DFT results

Crystal  Symmetry  Functional  Volume per atom [Å³ per atom]
Ga2PSb  P3m1, #156  DFT (LDA)  24
La3YO6  R-3, #148  DFT-PBE  18